DFT results

the reaction MoO2Br2* → MoOBr2* + O* on Mo(110) precovered with 5.3 H per nm², 1.12 nm² cell by RPBE//rev-vdW-DF2 (remark: the barrier may be too high, as the path starts above the reactants' lowest state) -> transition-state energy relative to the gas-phase reactant -2.60 eV, ΔΔE_TS (covered − clean, each vs. gas phase) 0.37 eV
reaction Ru(EtCp)2* → Ru(EtCp)* + (EtCp)* on Ru(0001) precovered with 0.6 (EtCp) per nm², 1.59 nm² cell by r2SCAN+rVV10//rev-vdW-DF2 (remark: the same calculation in rev-vdW-DF2 missed its lab check on clean surfaces' barriers; any barrier to entering the layer is left out; DFT didn't follow the whole path) -> transition-state energy relative to the gas-phase reactant -0.22 eV